Relaxed structures from a DFT study of Fe on Ga's site at the Ga core of the Lomer edge dislocation in GaAs (F-43m)

They can include metastable forms and reference structures, such as a clean host or a free molecule. Learned potentials proposed many of the starting structures, and made any amorphous part.

The defect in the dipole's cell (As280FeGa279, charge -1, net moment 4 μB), relaxed in r2SCAN:
560
Lattice="19.9079 -20.1493 -2.0116 19.9108 20.1493 1.9971 0 0 16.0337" pbc="T T T"
Ga 19.948 -18.001 -0.009
As 22.044 -16.564 -0.01
As 18.079 -16.5 -0.008
Ga 24.432 -12.284 -0.01
Ga 20.443 -12.243 -0.008
Ga 16.543 -12.139 -0.008
Ga 12.629 -11.979 -0.005
As 26.509 -10.888 -0.011
As 18.531 -10.751 -0.007
As 22.456 -10.807 -0.009
As 10.614 -10.672 -0.005
As 14.635 -10.675 -0.008
Ga 8.645 -6.668 0.003
Ga 12.583 -6.667 0.001
Ga 16.494 -6.56 -0.007
Ga 20.368 -6.472 -0.009
Ga 24.383 -6.465 -0.01
Ga 28.477 -6.385 -0.011
Ga 32.572 -6.385 -0.012
As 10.613 -5.331 0.005
As 6.733 -5.223 -0.002
As 14.496 -5.223 -0.004
As 18.352 -5.035 -0.008
As 22.319 -5.025 -0.009
As 26.361 -4.976 -0.009
As 34.687 -4.976 -0.014
As 30.524 -4.866 -0.012
Ga 9.401 -1.232 0.01
Ga 11.83 -1.233 0.01
Ga 5.552 -0.823 -0.002
Ga 15.677 -0.822 -0.006
Ga 1.54 -0.74 -0.001
Ga 19.69 -0.74 -0.008
Ga 23.729 -0.696 -0.008
Ga 37.32 -0.696 -0.015
Ga 27.803 -0.624 -0.011
Ga 33.245 -0.623 -0.012
As 19.552 -19.401 1.996
Ga 18.297 -15.087 1.996
Ga 22.257 -15.14 1.994
As 20.333 -13.665 1.996
As 24.345 -13.738 1.994
As 16.475 -13.517 1.996
Ga 18.53 -9.357 1.997
Ga 22.458 -9.361 1.995
Ga 26.502 -9.398 1.993
Ga 10.614 -9.334 2.002
Ga 14.626 -9.332 1.998
As 8.606 -8.018 2.003
As 12.622 -8.018 2
As 16.576 -7.93 1.997
As 20.471 -7.897 1.996
As 24.467 -7.927 1.994
As 28.508 -7.883 1.993
Ga 10.614 -4.034 2.023
Ga 6.843 -3.862 2.001
Ga 14.387 -3.862 1.999
Ga 18.161 -3.623 1.997
Ga 22.132 -3.593 1.995
Ga 26.227 -3.517 1.995
Ga 34.822 -3.517 1.991
Ga 30.525 -3.367 1.992
As 8.791 -2.513 2.006
As 12.437 -2.514 2.006
As 5.119 -2.213 2.003
As 16.11 -2.212 1.999
As 20.048 -2.145 1.996
As 24.06 -2.117 1.996
As 36.989 -2.116 1.989
As 28.221 -2.017 1.993
As 32.827 -2.017 1.992
Ga 8.183 1.912 2.002
Ga 13.048 1.912 2
Ga 4.054 2.099 2.003
Ga 17.177 2.099 1.996
Ga 21.191 2.148 1.997
Ga 25.116 2.211 1.995
Ga 35.934 2.212 1.99
Ga 28.79 2.676 1.994
Ga 32.259 2.676 1.991
As 10.614 3.107 2.001
As 6.24 3.469 2.001
As 14.99 3.468 1.998
As 19.095 3.585 1.998
As 23.059 3.648 1.996
As 26.767 3.931 1.995
As 34.282 3.931 1.991
As 30.525 4.273 1.993
Ga 8.6 7.718 2
Ga 12.632 7.717 2
Ga 16.708 7.864 1.999
Ga 20.696 7.906 1.996
Ga 24.596 8.01 1.995
Ga 28.51 8.17 1.993
As 10.616 9.24 2
As 14.63 9.261 2
As 18.683 9.341 1.997
As 22.608 9.398 1.996
As 26.504 9.473 1.993
Ga 24.646 13.59 1.994
Ga 16.757 13.684 1.998
Ga 20.771 13.677 1.997
As 18.821 15.124 1.997
As 22.787 15.114 1.995
Ga 19.948 -18 4
As 22.043 -16.563 3.999
As 18.079 -16.5 4.001
Ga 24.432 -12.284 3.998
Ga 20.444 -12.243 4
Ga 16.545 -12.141 4.001
Ga 12.63 -11.981 4.003
As 26.509 -10.888 3.997
As 18.531 -10.752 4.001
As 22.456 -10.807 4
As 10.614 -10.676 4.005
As 14.637 -10.679 4.002
Ga 8.629 -6.677 4.006
Ga 12.599 -6.677 4.004
Ga 16.498 -6.562 4.002
Ga 20.371 -6.473 4
Ga 24.385 -6.466 3.999
Ga 28.477 -6.385 3.997
Ga 32.572 -6.385 3.996
As 10.614 -5.368 4.017
As 6.726 -5.223 4.006
As 14.503 -5.223 4.004
As 18.356 -5.036 4.001
As 22.321 -5.025 4
As 26.362 -4.976 3.999
As 34.686 -4.976 3.995
As 30.524 -4.866 3.997
Ga 9.398 -1.232 4.007
Ga 11.832 -1.233 4.007
Ga 5.551 -0.82 4.007
Ga 15.678 -0.82 4.002
Ga 1.538 -0.739 4.008
Ga 19.692 -0.739 4.001
Ga 23.73 -0.696 4.001
Ga 37.319 -0.696 3.993
Ga 27.805 -0.624 3.998
Ga 33.244 -0.623 3.996
As 7.747 0.532 4.007
As 13.482 0.532 4.004
As 3.676 0.697 4.008
As 17.553 0.698 4.001
As 21.586 0.747 4.001
As 25.615 0.829 3.999
As 35.435 0.83 3.995
As 29.28 1.338 3.999
As 31.769 1.338 3.995
Ga 10.615 4.633 4.005
Ga 6.402 4.912 4.006
Ga 14.829 4.911 4.003
Ga 18.882 5.009 4.002
Ga 22.842 5.061 4
Ga 26.678 5.304 3.999
Ga 34.372 5.304 3.995
Ga 30.525 5.573 3.997
As 8.581 6.213 4.005
As 12.649 6.212 4.004
As 16.794 6.411 4.003
As 20.806 6.484 4
As 24.663 6.632 3.999
As 28.515 6.835 3.997
As 32.534 6.836 3.996
Ga 10.616 10.746 4.004
Ga 14.639 10.751 4.004
Ga 18.681 10.787 4.002
Ga 22.61 10.793 4
Ga 26.513 10.816 3.998
As 16.672 12.222 4.002
As 24.564 12.219 3.998
As 12.632 12.266 4.004
As 20.668 12.252 4.001
Ga 22.979 16.527 4.001
Ga 19.008 16.557 4.002
As 21.092 18.004 4.001
As 19.553 -19.401 6.004
Ga 18.298 -15.088 6.005
Ga 22.257 -15.14 6.004
As 20.333 -13.665 6.005
As 24.345 -13.737 6.003
As 16.476 -13.518 6.006
Ga 18.532 -9.358 6.005
Ga 22.459 -9.362 6.004
Ga 26.502 -9.398 6.002
Ga 10.614 -9.334 6.008
Ga 14.628 -9.334 6.007
As 8.604 -8.02 6.01
As 12.624 -8.019 6.008
As 16.578 -7.932 6.006
As 20.472 -7.898 6.005
As 24.468 -7.927 6.003
As 28.508 -7.883 6.002
Ga 10.614 -4.026 6.008
Ga 6.843 -3.861 6.01
Ga 14.387 -3.861 6.008
Ga 18.162 -3.622 6.005
Ga 22.133 -3.593 6.004
Ga 26.227 -3.517 6.003
Ga 34.822 -3.517 5.999
Ga 30.525 -3.367 6.001
As 8.79 -2.51 6.008
As 12.439 -2.511 6.008
As 5.119 -2.213 6.011
As 16.111 -2.212 6.006
As 20.049 -2.145 6.005
As 24.06 -2.117 6.005
As 36.988 -2.116 5.998
As 28.221 -2.017 6.002
As 32.827 -2.017 6.001
Ga 8.182 1.914 6.01
Ga 13.049 1.914 6.007
Ga 4.053 2.101 6.012
Ga 17.178 2.101 6.005
Ga 21.191 2.148 6.005
Ga 25.116 2.211 6.003
Ga 35.934 2.212 5.999
Ga 28.79 2.676 6.003
Ga 32.259 2.676 5.999
As 10.614 3.107 6.009
As 6.239 3.47 6.01
As 14.991 3.469 6.007
As 19.096 3.586 6.007
As 23.06 3.649 6.004
As 26.767 3.931 6.003
As 34.282 3.931 5.999
As 30.525 4.274 6.001
Ga 8.6 7.718 6.009
Ga 12.632 7.718 6.008
Ga 16.708 7.864 6.007
Ga 20.696 7.906 6.005
Ga 24.594 8.008 6.004
Ga 28.509 8.168 6.002
As 10.616 9.24 6.009
As 14.63 9.261 6.008
As 18.683 9.341 6.006
As 22.608 9.398 6.004
As 26.502 9.47 6.003
Ga 24.642 13.587 6.003
Ga 16.756 13.684 6.007
Ga 20.769 13.676 6.006
As 18.819 15.124 6.006
As 22.784 15.113 6.005
Ga 19.949 -18.001 8.009
As 22.044 -16.564 8.008
As 18.079 -16.5 8.01
Ga 24.432 -12.284 8.007
Ga 20.444 -12.243 8.01
Ga 16.545 -12.142 8.01
Ga 12.63 -11.981 8.012
As 26.51 -10.888 8.006
As 18.531 -10.752 8.01
As 22.456 -10.808 8.009
As 10.614 -10.676 8.012
As 14.637 -10.679 8.012
Ga 8.63 -6.677 8.012
Ga 12.598 -6.676 8.01
Ga 16.499 -6.563 8.011
Ga 20.371 -6.473 8.009
Ga 24.385 -6.465 8.007
Ga 28.477 -6.385 8.006
Ga 32.572 -6.385 8.005
As 10.614 -5.366 8.001
As 6.726 -5.224 8.013
As 14.503 -5.224 8.011
As 18.356 -5.036 8.01
As 22.321 -5.025 8.008
As 26.362 -4.976 8.008
As 34.686 -4.976 8.003
As 30.524 -4.866 8.006
Ga 9.398 -1.232 8.01
Ga 11.832 -1.233 8.009
Ga 5.551 -0.821 8.015
Ga 15.678 -0.82 8.01
Ga 1.538 -0.739 8.016
Ga 19.692 -0.739 8.009
Ga 23.73 -0.696 8.009
Ga 37.319 -0.695 8.002
Ga 27.805 -0.624 8.006
Ga 33.244 -0.623 8.005
As 7.747 0.532 8.013
As 13.482 0.532 8.01
As 3.676 0.697 8.016
As 17.553 0.697 8.009
As 21.586 0.748 8.01
As 25.615 0.829 8.008
As 35.435 0.83 8.003
As 29.28 1.339 8.007
As 31.769 1.339 8.004
Ga 10.615 4.634 8.012
Ga 6.402 4.912 8.015
Ga 14.829 4.912 8.011
Ga 18.882 5.009 8.011
Ga 22.841 5.061 8.009
Ga 26.677 5.303 8.008
Ga 34.372 5.303 8.004
Ga 30.525 5.573 8.006
As 8.581 6.213 8.013
As 12.65 6.212 8.012
As 16.794 6.411 8.012
As 20.806 6.484 8.009
As 24.663 6.631 8.008
As 28.515 6.834 8.006
As 32.535 6.835 8.005
Ga 10.616 10.746 8.013
Ga 14.638 10.751 8.013
Ga 18.681 10.787 8.01
Ga 22.608 10.791 8.009
Ga 26.512 10.814 8.008
As 16.672 12.222 8.011
As 24.562 12.217 8.007
As 12.632 12.266 8.013
As 20.667 12.252 8.01
Ga 22.978 16.527 8.009
Ga 19.007 16.556 8.011
As 21.091 18.004 8.009
As 19.554 -19.402 10.013
Ga 18.297 -15.087 10.015
Ga 22.258 -15.14 10.012
As 20.333 -13.665 10.014
As 24.346 -13.738 10.011
As 16.475 -13.517 10.016
Ga 18.53 -9.357 10.015
Ga 22.458 -9.361 10.013
Ga 26.502 -9.398 10.01
Ga 10.614 -9.333 10.016
Ga 14.626 -9.333 10.015
As 8.606 -8.018 10.016
As 12.622 -8.018 10.014
As 16.576 -7.93 10.016
As 20.471 -7.897 10.013
As 24.467 -7.927 10.012
As 28.508 -7.883 10.01
Ga 10.615 -4.032 9.996
Ga 6.843 -3.863 10.017
Ga 14.388 -3.863 10.015
Ga 18.161 -3.622 10.014
Ga 22.133 -3.593 10.012
Ga 26.227 -3.517 10.012
Ga 34.822 -3.517 10.008
Ga 30.525 -3.367 10.01
As 8.791 -2.513 10.01
As 12.439 -2.514 10.011
As 5.12 -2.213 10.019
As 16.11 -2.213 10.014
As 20.049 -2.145 10.013
As 24.06 -2.116 10.014
As 36.989 -2.116 10.006
As 28.22 -2.017 10.011
As 32.828 -2.017 10.009
Ga 8.183 1.912 10.017
Ga 13.048 1.912 10.014
Ga 4.054 2.099 10.021
Ga 17.177 2.099 10.014
Ga 21.191 2.148 10.014
Ga 25.116 2.211 10.012
Ga 35.934 2.212 10.008
Ga 28.79 2.676 10.012
Ga 32.259 2.676 10.008
As 10.615 3.107 10.017
As 6.24 3.469 10.019
As 14.99 3.468 10.016
As 19.095 3.585 10.016
As 23.059 3.649 10.013
As 26.767 3.931 10.012
As 34.282 3.931 10.008
As 30.525 4.274 10.01
Ga 8.6 7.718 10.018
Ga 12.632 7.717 10.017
Ga 16.708 7.864 10.016
Ga 20.696 7.906 10.014
Ga 24.593 8.007 10.013
Ga 28.509 8.168 10.011
As 10.616 9.24 10.017
As 14.63 9.261 10.017
As 18.683 9.341 10.015
As 22.608 9.398 10.013
As 26.502 9.469 10.012
Ga 24.641 13.587 10.012
Ga 16.756 13.684 10.016
Ga 20.769 13.676 10.014
As 18.819 15.124 10.015
As 22.784 15.114 10.013
Ga 19.949 -18.001 12.017
As 22.044 -16.564 12.016
As 18.079 -16.5 12.018
Ga 24.432 -12.284 12.015
Ga 20.444 -12.243 12.018
Ga 16.543 -12.139 12.019
Ga 12.629 -11.979 12.02
As 26.509 -10.888 12.014
As 18.531 -10.751 12.018
As 22.456 -10.807 12.017
As 10.614 -10.673 12.022
As 14.635 -10.675 12.021
Ga 8.644 -6.667 12.016
Ga 12.585 -6.667 12.013
Ga 16.494 -6.559 12.02
Ga 20.368 -6.472 12.017
Ga 24.383 -6.465 12.016
Ga 28.477 -6.385 12.014
Ga 32.572 -6.385 12.013
As 10.614 -5.332 12.013
As 6.733 -5.222 12.022
As 14.496 -5.223 12.02
As 18.352 -5.035 12.018
As 22.319 -5.025 12.017
As 26.361 -4.976 12.017
As 34.687 -4.975 12.012
As 30.524 -4.866 12.014
Ga 9.4 -1.231 12.006
Ga 11.83 -1.231 12.005
Ga 5.554 -0.822 12.023
Ga 15.675 -0.822 12.019
Ga 1.54 -0.739 12.025
Ga 19.69 -0.739 12.018
Ga 23.729 -0.696 12.018
Ga 37.32 -0.696 12.011
Ga 27.803 -0.624 12.015
Ga 33.246 -0.623 12.014
As 7.745 0.529 12.022
As 13.485 0.529 12.018
As 3.678 0.695 12.026
As 17.551 0.695 12.019
As 21.585 0.747 12.019
As 25.613 0.829 12.016
As 35.437 0.83 12.012
As 29.28 1.338 12.016
As 31.769 1.338 12.012
Ga 10.615 4.632 12.022
Ga 6.403 4.911 12.023
Ga 14.828 4.91 12.02
Ga 18.882 5.009 12.019
Ga 22.842 5.062 12.018
Ga 26.678 5.304 12.016
Ga 34.372 5.303 12.012
Ga 30.525 5.573 12.014
As 8.581 6.212 12.022
As 12.649 6.212 12.021
As 16.793 6.41 12.02
As 20.806 6.484 12.018
As 24.663 6.632 12.018
As 28.515 6.835 12.015
As 32.534 6.836 12.014
Ga 10.616 10.746 12.021
Ga 14.639 10.751 12.021
Ga 18.682 10.787 12.019
Ga 22.61 10.793 12.018
Ga 26.513 10.816 12.016
As 16.673 12.222 12.02
As 24.564 12.219 12.017
As 12.632 12.266 12.021
As 20.668 12.252 12.018
Ga 22.979 16.527 12.017
Ga 19.008 16.557 12.019
As 21.092 18.004 12.018
As 19.554 -19.402 14.021
Ga 18.297 -15.087 14.022
Ga 22.257 -15.14 14.02
As 20.333 -13.665 14.022
As 24.345 -13.738 14.019
As 16.475 -13.517 14.023
Ga 18.529 -9.357 14.022
Ga 22.458 -9.361 14.021
Ga 26.502 -9.398 14.018
Ga 10.614 -9.328 14.025
Ga 14.619 -9.325 14.024
As 8.611 -8.005 14.026
As 12.617 -8.004 14.024
As 16.575 -7.93 14.023
As 20.47 -7.897 14.021
As 24.467 -7.927 14.02
As 28.508 -7.882 14.018
Fe 10.614 -4.072 14.026
Ga 6.88 -3.864 14.027
Ga 14.351 -3.864 14.025
Ga 18.147 -3.622 14.022
Ga 22.126 -3.592 14.021
Ga 26.224 -3.517 14.02
Ga 34.824 -3.516 14.016
Ga 30.525 -3.365 14.018
As 8.841 -2.518 14.024
As 12.387 -2.52 14.024
As 5.145 -2.218 14.027
As 16.084 -2.218 14.023
As 20.038 -2.146 14.022
As 24.055 -2.117 14.022
As 36.993 -2.116 14.015
As 28.218 -2.017 14.019
As 32.83 -2.017 14.017
Ga 8.183 1.908 14.027
Ga 13.048 1.908 14.025
Ga 4.054 2.1 14.029
Ga 17.177 2.1 14.022
Ga 21.19 2.148 14.022
Ga 25.116 2.211 14.021
Ga 35.934 2.212 14.016
Ga 28.79 2.676 14.02
Ga 32.259 2.675 14.016
As 10.615 3.104 14.025
As 6.241 3.467 14.027
As 14.989 3.466 14.024
As 19.095 3.585 14.023
As 23.059 3.648 14.021
As 26.767 3.931 14.02
As 34.282 3.931 14.016
As 30.525 4.273 14.018
Ga 8.6 7.718 14.026
Ga 12.632 7.717 14.025
Ga 16.708 7.864 14.024
Ga 20.696 7.906 14.022
Ga 24.596 8.01 14.022
Ga 28.51 8.17 14.019
As 10.616 9.24 14.025
As 14.63 9.261 14.025
As 18.683 9.341 14.023
As 22.608 9.398 14.021
As 26.504 9.474 14.022
Ga 24.647 13.59 14.021
Ga 16.757 13.684 14.024
Ga 20.771 13.677 14.023
As 18.821 15.125 14.023
As 22.787 15.114 14.022
As 7.744 0.528 16.032
As 13.485 0.528 16.029
As 3.678 0.695 16.032
As 17.552 0.696 16.025
As 21.584 0.747 16.026
As 25.614 0.829 16.025
As 35.436 0.83 16.02
As 29.28 1.338 16.024
As 31.769 1.338 16.021
Ga 10.615 4.632 16.03
Ga 6.403 4.911 16.031
Ga 14.829 4.911 16.028
Ga 18.882 5.009 16.027
Ga 22.842 5.061 16.025
Ga 26.678 5.304 16.024
Ga 34.372 5.304 16.02
Ga 30.525 5.573 16.022
As 8.581 6.212 16.03
As 12.649 6.212 16.029
As 16.794 6.411 16.028
As 20.807 6.484 16.026
As 24.663 6.632 16.025
As 28.515 6.835 16.023
As 32.534 6.836 16.021
Ga 10.616 10.746 16.03
Ga 14.639 10.751 16.029
Ga 18.682 10.787 16.027
Ga 22.611 10.793 16.025
Ga 26.521 10.824 16.024
As 16.673 12.222 16.028
As 24.565 12.219 16.024
As 12.632 12.266 16.029
As 20.669 12.252 16.026
Ga 22.993 16.527 16.025
Ga 19.014 16.557 16.027
As 21.102 18.003 16.026
